[DFT (PBEsol)] TaSi2 (space group No. 180), randomly distributed Si vacancies, Si-site fraction 18%, overall site fraction 12.2/100: closest Ta···Ta contact = 2.90 Å, minimum interatomic distance r_min for Ta-Si pairs = 2.50 Å, closest Si···Si contact = 2.37 Å